Simulation summary

Ta3B2 (space group P4/mbm, #127)
functional: SevenNet-0 (machine-learned potential)
ΔE_f: -0.70 eV per atom

CaLaPtCu (space group Amm2, #38)
functional: r2SCAN meta-GGA
ΔE_f: -0.69 eV per atom

Mo2PtPd3 (space group Pmm2, #25)
functional: DFT (PBEsol)
ΔE_f: -0.22 eV per atom

TaCuAl (space group Imma, #74)
functional: DFT (PBEsol)
ΔE_f: -0.28 eV per atom

Ag2CuSbS4 (space group I-42m, #121)
functional: DFT-LDA
ΔE_f: -0.20 eV per atom

Sc4S3O3 (space group C2, #5)
functional: DFT (PBEsol)
ΔE_f: -2.72 eV per atom

Y6Al2N (space group Fm-3m)
functional: HSE06 hybrid DFT
remark: doubtful: it includes the strain energy of another functional's geometry
ΔE_f: -0.65 eV per atom

Sc2InGaN4 (space group Cmmm, #65)
functional: PET-OMAD-S (machine-learned potential)
ΔE_f: -0.98 eV per atom

Li2AlBS4 (space group I-4, #82)
functional: r2SCAN meta-GGA
ΔE_f: -1.19 eV per atom

Ti3ZnAl2 (space group Cmmm, #65)
functional: r2SCAN+SOC
ΔE_f: -0.38 eV per atom

PtAu2Al (space group I4/mcm, #140)
functional: rVV10+SOC
remark: doubtful: it includes the strain energy of another functional's geometry
ΔE_f: -0.30 eV per atom

HfScSi (space group Ima2, #46)
functional: DFT (PBEsol)
ΔE_f: -0.65 eV per atom

NbRhCo2 (space group P4/mmm, #123)
functional: DFT (PBEsol)
ΔE_f: -0.31 eV per atom

SrCu2SiS4 (space group I-42m)
functional: r2SCAN meta-GGA
ΔE_f: -1.05 eV per atom

HfZrW2Ge2 (space group I4mm, #107)
functional: optB88-vdW
remark: doubtful: it includes the strain energy of another functional's geometry
ΔE_f: -0.38 eV per atom

K5BrI4 (space group I4/mmm, #139)
functional: PBEsol+D3(BJ)
ΔE_f: -2.00 eV per atom